Calculated properties

formula	space group	system	theory	result	expt.
alpha-Li2O	-	+4.5% strain along [111], no Poisson relaxation	GGA-PBEsol	mean NN distance 1.995 Å; shortest O–X distance (X in the first shell) 1.995 Å; largest O–ligand distance in the first coordination shell 2.078 Å	-
trigonal CuYS2	No. 156	using the YCuSe2 cell parameters	LDA	lowest zone-centre optic mode frequency (negative when imaginary) 59.89 cm⁻¹	-
rhombohedral SnHf2S3Se3	No. 146	-	r2SCAN+rVV10	average volume per atom 24.5 A^3/atom	-
tetragonal InAgS2	No. 115	-	revPBE0	computed band gap E_g 2.09 eV	InAgS2 (phase not stated): band gap = 1.87 eV (approximate)
orthorhombic ordered In0.25Ga0.75Sb	No. 25	-	GGA-PBEsol	v_t (polycrystal) 2.216 km s⁻¹; θ_D from elastic constants 236.1 K	-
BeZn2SeTe2	P3m1	-	GGA-PBEsol	computed min. direct gap 0.833 eV	-
tetragonal Zr2HfSiO8	No. 121	pressurized to 20 GPa	OFR2	average volume per atom 9.8 A^3/atom	-
InGa2PSb2	P3m1	at 4 GPa	r²SCAN	N(E) within ~0.2 eV of E_F 0.070 states/eV per atom	-